First-principles data

| crystal | space group | system | theory | result |
|---|---|---|---|---|
| Zr2InN | Cmcm | - | TASK | mean density of states in a window of roughly ±0.2 eV centred on EF 0.504 states/eV per atom |
| YHfIr2 | P4/mmm | - | HSE06 hybrid DFT | mean density of states in a window of roughly ±0.2 eV centred on EF 0.393 states/eV per atom; mean magnitude of the group velocity on the Fermi surface 5.693 10⁵ m/s |
| Pt2NiIn4 | R-3m | (10-11) facet, 3.6 Å film | BEEF-vdW | mean density of states in a window of roughly ±0.2 eV centred on EF 0.425 states/eV per atom |
| BaCuSi | P213 | (001) facet, 9.8 Å film | DFT (PBEsol) | mean density of states in a window of roughly ±0.2 eV centred on EF 0.607 states/eV per atom |